Calculated properties

compound, symmetry, system, theory, remark, result, observed
Ba5Ge2Bi, I4/mcm, "neutral native Ba interstitial, 32-atom supercell, elemental reference states", r²SCAN+SOC, doubtful: it includes the strain energy of another functional's geometry, defect formation enthalpy ΔHf 1.88 eV, -
ordered W0.75Mo0.25Ru3, Pmm2, "neutral Ru vacancy (site 5 of 8), calculated in a cell of 32 atoms", optPBE-vdW, -, density of states N(E) averaged over approximately EF ± 0.4 eV 0.995 states/eV per atom, -
BaCo2Si2, I4/mmm, "(101) surface, 11.1 Å film", r²SCAN, -, surface energy σ 1.46 J m⁻², -
Mo4S2Te3Se3, Pm, -, rev-vdW-DF2, doubtful: it includes the strain energy of another functional's geometry, ΔHf -0.58 eV atom⁻¹, -
RuCo2CuAl4, I4/mmm, "(100) surface, 9.8 Å film", GGA-PBEsol, -, calculated electronic band gap 0.00 eV, -
Ti2Ta2Zn, Fmmm, "(010) surface, 8.7 Å film", HSE, -, density of states N(E) averaged over approximately EF ± 0.2 eV 0.797 states/eV per atom, -
AlGa6As6Sb, R3m, "neutral As antisite on the Ga site (site 3 of 6), 42-atom supercell, elemental reference states", OFR2, doubtful: it includes the strain energy of another functional's geometry, defect formation enthalpy ΔHf 2.13 eV, -
ScAg2InO4, P-3m1, "(10-10) surface, 11.2 Å film", HSE12s, -, calculated electronic band gap 2.17 eV, -
CuY2Mg2, Ibam, "(110) face, t_film = 11.5 Å", LDA, -, E_vac − EF 3.49 eV, -
Ta2V2GeSi, P4mm, -, HSE, -, density of states N(E) averaged over approximately EF ± 0.4 eV 0.397 states/eV per atom, -
rock-salt CaSe, Fm-3m, -, GW (G₀W₀@PBE), -, calculated electronic band gap 3.51 eV, "band gap 3.85 eV (NaCl type, single crystal, 2 K, indirect, X conduction band to Γ valence band)"
ZrSrP2O8, P-1, "Se-on-O substitution (site 7 of 8), 1/32 substitution", r²SCAN+D3(BJ)-ATM, doubtful: it includes the strain energy of another functional's geometry, substitution energy 4.65 eV, -